Computed values

crystal & space group & system & functional & remark & result \\
\hline
Ir₃La₇ & P6₃mc & neutral H interstitial (Hᵢ), calculated in a cell of 40 atoms & r²SCAN+SOC & - & density of states within about 0.4 eV of the Fermi energy 0.954 states/eV per atom \\
GaMnNi₃(1 1 0) slab & C2/c & slab thickness = 7.8 Å & DFT-LDA & doubtful: it includes the strain energy of another functional's geometry & surface energy 2.48 J m-2 \\